formula; symmetry; experiment; theory; result
AlZnTa; Amm2; -; r²SCAN; "volumetric mass density 10.12 g/cm³; E_hull (compound itself excluded from the hull) 16 meV per atom; cohesive energy 4.66 eV atom⁻¹; density of states at the Fermi level 0.18 per eV per atom"
AlZr2C MAX phase; -; density = 5.3 g/cm³ (theoretical density from lattice parameters); DFT-LDA; "volumetric mass density 5.52 g/cm³; E_hull (compound itself excluded from the hull) 26 meV per atom; density of states at the Fermi level 0.31 per eV per atom"
Co2Pd4As3; Amm2; -; r²SCAN; "volumetric mass density 10.06 g/cm³; E_hull (compound itself excluded from the hull) 49 meV per atom; cohesive energy 4.09 eV atom⁻¹; density of states at the Fermi level 0.32 per eV per atom"
Mg3In2Se6; R3; -; r2SCAN+rVV10; "volumetric mass density 4.23 g/cm³; E_hull (compound itself excluded from the hull) 39 meV per atom; cohesive energy 3.53 eV atom⁻¹"
Ti2LiCl6; P-31m; -; r2SCAN+rVV10; "volumetric mass density 2.73 g/cm³; E_hull (compound itself excluded from the hull) -17 meV per atom; cohesive energy 4.16 eV atom⁻¹"
Al3Hf4; P6/mmm; density = 9.844 g/cm³ (X-ray); r²SCAN; "volumetric mass density 9.90 g/cm³; E_hull (compound itself excluded from the hull) -44 meV per atom; cohesive energy 5.62 eV atom⁻¹; density of states at the Fermi level 0.33 per eV per atom"
Al4GaAs5; Imm2; -; r²SCAN; "volumetric mass density 4.01 g/cm³; E_hull (compound itself excluded from the hull) 2 meV per atom; cohesive energy 3.75 eV atom⁻¹"
RhCuGa2; Fm-3m; -; r²SCAN; "volumetric mass density 9.46 g/cm³; E_hull (compound itself excluded from the hull) 146 meV per atom; cohesive energy 4.08 eV atom⁻¹; density of states at the Fermi level 0.37 per eV per atom"
Co21B6Sb2; Fm-3m; -; r²SCAN; "volumetric mass density 8.87 g/cm³; E_hull (compound itself excluded from the hull) 49 meV per atom; cohesive energy 4.96 eV atom⁻¹; density of states at the Fermi level 0.88 per eV per atom"
cementite (Fe3C); -; density = 7.69 g/cm³ (X-ray); r²SCAN; "volumetric mass density 7.75 g/cm³; E_hull (compound itself excluded from the hull) 157 meV per atom; cohesive energy 5.25 eV atom⁻¹; density of states at the Fermi level 0.59 per eV per atom"
Ti2PbBaO6; I4mm; -; r²SCAN; "volumetric mass density 6.84 g/cm³; E_hull (compound itself excluded from the hull) 5 meV per atom; cohesive energy 6.10 eV atom⁻¹"
CoNi7; Fm-3m; -; r²SCAN; "volumetric mass density 9.23 g/cm³; E_hull (compound itself excluded from the hull) 11 meV per atom; cohesive energy 4.66 eV atom⁻¹; density of states at the Fermi level 1.00 per eV per atom"